reaction Rh(CH2CHCHCH2)(Cp)* + O* → Rh(CH2CHCHCH2)* + cyclo[CH(O)CHCHCHCH]* on Rh(211) precovered with 7.9 O per nm², 1.78 nm² cell | r2SCAN+rVV10//rev-vdW-DF2 (remark: the same calculation in rev-vdW-DF2 missed its lab check on clean surfaces' barriers; the layer rearranges into a higher form than its reference, and a lower one may exist; the surface itself rearranges; only an estimate, as no saddle converged; the slab's lower magnetic state isn't used) | energy barrier measured from the isolated adsorbed reactants: 4.08 eV